tetragonal CsO2, (001) biaxial strain, ε = -1.2% by DFT-PBEsol -> Fermi velocity averaged over the Fermi surface 1.033 10⁵ m/s, E_strain 1.719 meV/atom, average in-plane normal stress (+ tensile, − compressive) -0.750 GPa